First-principles data

Calculations on orthorhombic GaNbO₄ (No. 26) with DFT-PBEsol yield a lattice constant a of 3.513 Å, a lattice constant b of 9.700 Å, a lattice constant c of 5.643 Å, a density of 3.915 g/cm³, a mean distance to the nearest neighbour of 1.832 Å and a shortest distance from O to its first shell of neighbours of 1.765 Å.
With DFT (r2SCAN), we obtain for rhombohedral LiAsF₆ (No. 148) a volume of 12 Å³ per atom.